DFT results

At the r2SCAN-D4//PBE0-D3(BJ) level, gaseous RuI3 shows an energy of the sextet relative to the quartet of 16.8 kJ/mol and an energy of the doublet relative to the quartet of 44.0 kJ/mol.
According to r2SCAN-D4//PBE0-D3(BJ), gaseous FeBr (remark: a ground state's spin is unsure) has an energy of the sextet relative to the quartet of -7.4 kJ/mol.